Q: What does r²SCAN give for TaSmNaKO5 (P4/nmm) (at 300 K)?
A: The force from third-order IFCs as % of that from second-order IFCs at classical thermal displacements is 16, the four-phonon scattering as a percentage of all scattering of heat-carrying phonons is 12 and the percentage contribution of tunneling to thermal conductivity is 13.

Q: What does r²SCAN give for RuGaSr4O8 (Cmmm) (at 600 K)?
A: The frequency at 50% cumulative lattice thermal conductivity for 100 nm grains is 78 cm-1 and the frequency at 90% cumulative lattice thermal conductivity for 100 nm grains is 365 cm-1.

Task: estimate the r2SCAN + spin-orbit coupling result for Pb2K2O3 (I2_13).
Answer: carrier concentration n = p in the undoped material at 900 K 5.4e+15 cm^-3

Task: estimate the r2SCAN + spin-orbit coupling result for ScCuSrS3 (Cmcm) (remark: The undoped crystal's own electrons and holes change the coefficient by 10 μV/K or more up to 10¹⁸ per cm³ at 900 K, and the second set's often at heavier doping and lower temperature too. Those values hang on the gap, and on giving electrons and holes the same relaxation time. r2SCAN usually makes a gap too narrow. HSE06 gives these bands a gap of 1.88 eV).
Answer: thermopower S (undoped, a direction, 600 K) -105 uV/K, thermopower S (undoped, a direction, 900 K) -169 uV/K, Seebeck tensor component S_bb at 600 K without doping -498 uV/K, Seebeck tensor component S_bb at 900 K without doping -339 uV/K, intrinsic Seebeck coefficient along the c axis at 600 K 206 uV/K and intrinsic Seebeck coefficient along the c axis at 900 K 208 uV/K

Q: What does r²SCAN give for Sm3NaGeS7 (P6_3) (remark: signs depend on the cell's orientation)?
A: The e14 component of the piezoelectric stress tensor is -0.10 C/m², the e15 component of the piezoelectric stress tensor is -0.21 C/m², the e31 component of the piezoelectric stress tensor is -0.32 C/m² and the e33 component of the piezoelectric stress tensor is 1.61 C/m².

Task: estimate the r²SCAN result for Hf2RuPdSb2 (I-42d).
Answer: elastic stiffness constant C11 222 GPa, elastic stiffness constant C12 108 GPa, elastic stiffness constant C13 108 GPa, elastic stiffness constant C33 227 GPa, elastic stiffness constant C44 71.4 GPa and elastic stiffness constant C66 70.1 GPa

Q: What does r²SCAN give for Al2Ba3Si2 (Immm)?
A: The rms vibrational amplitude of barium along a single axis at T = 298 K is 0.110 Å, the rms vibrational amplitude of aluminum along a single axis at T = 298 K is 0.104 Å and the rms vibrational amplitude of silicon along a single axis at T = 298 K is 0.107 Å.

Task: estimate the r²SCAN result for AgAlSeS (I212121).
Answer: computed VBM–CBM gap 2.09 eV

Task: estimate the r²SCAN result for Sr2Np2O7 (P21/m).
Answer: frequency of the highest phonon mode 737 cm-1, maximum ω_LO(Γ) 722 cm-1, mean vibrational frequency 287 cm-1, equivalent Debye temperature for the first phonon frequency moment 550 K, largest phonon band gap 0 cm-1 and zero-point vibrational energy 53.3 meV atom⁻¹

Q: What does r²SCAN give for Nb2SrKO6F (Immm) (at 300 K)?
A: The force from third-order IFCs as % of that from second-order IFCs at classical thermal displacements is 15, the four-phonon scattering as a percentage of all scattering of heat-carrying phonons is 14 and the percentage contribution of tunneling to thermal conductivity is 21.

Task: estimate the r²SCAN result for Mg2Na2AsP (P4mm).
Answer: rms vibrational amplitude of sodium along a single axis at T = 298 K 0.179 Å, rms vibrational amplitude of magnesium along a single axis at T = 298 K 0.102 Å, rms vibrational amplitude of arsenic along a single axis at T = 298 K 0.097 Å and rms vibrational amplitude of phosphorus along a single axis at T = 298 K 0.098 Å

Task: estimate the r2SCAN + spin-orbit coupling result for Ba2CaIn2O6 (I4/mmm).
Answer: thermopower of the undoped material at 900 K assuming DOS-proportional scattering -816 uV/K

Task: estimate the r2SCAN + spin-orbit coupling result for hole carriers in CuYBaSe3 (Cmcm) (remark: The undoped crystal's own electrons and holes change the coefficient by 10 μV/K or more up to 10¹⁸ per cm³ at 900 K, and the second set's often at heavier doping and lower temperature too. Those values hang on the gap, and on giving electrons and holes the same relaxation time. r2SCAN usually makes a gap too narrow. HSE06 gives these bands a gap of 1.68 eV).
Answer: (PF/τ)_max (300 K) 5.0 ×10¹⁰ W/(m K² s), (PF/τ)_max (600 K) 15 ×10¹⁰ W/(m K² s) and (PF/τ)_max (900 K) 25 ×10¹⁰ W/(m K² s)

Task: estimate the r2SCAN+rVV10 result for AlGaZnTeSe3 (P1) (at 600 K).
Answer: lattice thermal conductivity along the a axis within a single 100 nm grain 2.1 W/mK, single-grain lattice thermal conductivity κ_l (b axis, 100 nm grain) 2.1 W/mK and lattice thermal conductivity along the c axis within a single 100 nm grain 2.6 W/mK

Task: estimate the r²SCAN result for cubic zirconium pyrovanadate (Pa-3).
Answer: atomic volume 17.7 A^3/atom

Task: estimate the HSE result for Mg5Te4S (P3m1).
Answer: ion-clamped dielectric constant 4.78, refractive index (RI) 2.19, optical birefringence 0.033, R (below E_g) 0.139 and electronic dipole polarizability 41.3 Å³ per formula unit

Task: estimate the r2SCAN + spin-orbit coupling result for TiGeO4 (Cmmm).
Answer: intrinsic a-axis conductivity per unit relaxation time (σ_a/τ) at T = 900 K 0.00012 ×10¹⁸ per Ω m s, intrinsic b-axis conductivity normalised by the relaxation time τ at 900 K 0.00010 ×10¹⁸ per Ω m s and σ_cc/τ at zero doping and T = 900 K 0.00017 ×10¹⁸ per Ω m s

Task: estimate the r²SCAN result for TlAgS (Pnma).
Answer: electron–LO-phonon coupling constant α_e 1.13, polaron binding energy E_pol (electron) 21 meV, polaron mass for electrons 0.44 m0, Fröhlich coupling constant α for holes 1.75, hole polaron binding energy 32 meV and effective longitudinal optical phonon frequency 18 meV

Task: estimate the r²SCAN result for CdZnSi2P4 (I-4).
Answer: largest longitudinal component of the piezoelectric stress tensor in any direction 0.03 C/m², highest longitudinal piezoelectric charge constant d 0.2 pC/N, max. piezo charge constant d (shear mode) 1.2 pC/N, unsigned hydrostatic piezo coefficient d_h 0.0 pC/N, piezoelectric voltage constant g_33 maximized over crystal orientation 2.3 mV m/N and highest thickness coupling coefficient k_t² 0.0 %

Task: estimate the r²SCAN result for Ga6PdLa (P4/mmm).
Answer: mean force-constant self-term for La 73 N/m, mean force-constant self-term for Pd 136 N/m and mean force-constant self-term for Ga 101 N/m

Task: estimate the r²SCAN result for MoCa3N4 (Pmn2_1) (at 600 K).
Answer: frequency at 50% cumulative lattice thermal conductivity for 100 nm grains 84 cm-1 and frequency at 90% cumulative lattice thermal conductivity for 100 nm grains 199 cm-1

Q: What does r2SCAN + spin-orbit coupling give for BeK4P2 (R-3m)?
A: The S (undoped, 900 K) is -794 uV/K.

Q: What does r²SCAN give for Ta4SrO11 (P6_322) (remark: signs depend on the cell's orientation)?
A: The optical-phonon contribution to the Pockels tensor element r41 is -0.84 pm/V.

Task: estimate the HSE06 + spin-orbit coupling result for hole carriers in cubic barium metatitanate (Pm-3m).
Answer: thermopower at 900 K for a doping level of 1e+18 cm⁻³ 865 uV/K, thermopower at 900 K for a doping level of 1e+19 cm⁻³ 667 uV/K, thermopower at 900 K for a doping level of 1e+20 cm⁻³ 468 uV/K and thermopower at 900 K for a doping level of 1e+21 cm⁻³ 272 uV/K

Task: estimate the r2SCAN+U result for Cs4KLiFe2F12 (R-3m).
Answer: vib. free energy (50 K) 39 meV atom⁻¹, vib. free energy (100 K) 34 meV atom⁻¹, vib. free energy (200 K) 15 meV atom⁻¹, vib. free energy (298 K) -14 meV atom⁻¹, vib. free energy (600 K) -145 meV atom⁻¹ and vib. free energy (1000 K) -377 meV atom⁻¹

Q: What does r²SCAN give for ScGe2 (I41/amd)?
A: The temperature coefficient of resistance (TCR) at 300 K is 0.36 % per K, the volume resistivity at 77 K is 3.7 μΩ·cm, the resistivity of a 8 nm nanowire along the most favorable of the three axes at 300 K is 31 μΩ·cm, the current-weighted MFP at 300 K is 5.8 nm, the τ_Drude (300 K) is 7.8 fs and the electronic contribution to the thermal conductivity at 300 K (Wiedemann–Franz law) is 30 W/mK.

Q: What does r²SCAN give for Tb2Se3 (Pnma)?
A: The electron–LO-phonon coupling constant α_e is 0.955, the polaron binding energy E_pol (electron) is 24 meV, the polaron mass for electrons is 0.50 m0, the Fröhlich coupling constant α for holes is 1.12, the hole polaron binding energy is 28 meV and the hole-polaron mass m_pol is 0.63 m0.

Task: estimate the HSE06 + spin-orbit coupling result for Ag2SrGeSe4 (I222).
Answer: undoped electrical conductivity over relaxation time at 600 K 0.0024 ×10¹⁸ per Ω m s and undoped electrical conductivity over relaxation time at 900 K 0.048 ×10¹⁸ per Ω m s

Task: estimate the r²SCAN result for Ni3CoSi8 (Pm-3m).
Answer: volumetric expansion from zero-point vibrations relative to the static lattice 0.70 % of volume, volume V at T = 300 K 12.92 A^3/atom, mass density at 300 K 4.93 g/cm^3, bulk modulus without zero-point or thermal effects 176 GPa, bulk modulus (0 K) 170 GPa and bulk modulus (300 K) 167 GPa

Q: What does r2SCAN+rVV10 give for CdIn4P4S (R3m) (at 300 K)?
A: The lattice thermal conductivity along the a axis within a single 100 nm grain is 9.8 W/mK, the single-grain lattice thermal conductivity κ_l (b axis, 100 nm grain) is 9.8 W/mK and the lattice thermal conductivity along the c axis within a single 100 nm grain is 4.4 W/mK.

Task: estimate the r²SCAN result for LuSF (R-3m) (at 300 K).
Answer: 50% thermal conductivity accumulation frequency 53 cm-1 and 90% thermal conductivity accumulation frequency 117 cm-1

Q: What does r2SCAN + spin-orbit coupling give for stannite copper cadmium tin sulphide (remark: The undoped crystal's own electrons and holes change the coefficient by 10 μV/K or more up to 10¹⁸ per cm³ at 300 K, up to 10¹⁹ at 600 K and up to 10²⁰ at 900 K, and the second set's often at heavier doping and lower temperature too. Those values, of which some even have their sign reversed, hang on the gap, and on giving electrons and holes the same relaxation time. r2SCAN usually makes a gap too narrow. HSE06 gives these bands a gap of 1.07 eV)?
A: The intrinsic a-axis conductivity per unit relaxation time (σ_a/τ) at T = 300 K is 0.0078 ×10¹⁸ per Ω m s, the intrinsic a-axis conductivity per unit relaxation time (σ_a/τ) at T = 600 K is 0.30 ×10¹⁸ per Ω m s, the intrinsic a-axis conductivity per unit relaxation time (σ_a/τ) at T = 900 K is 1.2 ×10¹⁸ per Ω m s, the σ_cc/τ at zero doping and T = 300 K is 0.010 ×10¹⁸ per Ω m s, the σ_cc/τ at zero doping and T = 600 K is 0.38 ×10¹⁸ per Ω m s and the σ_cc/τ at zero doping and T = 900 K is 1.4 ×10¹⁸ per Ω m s.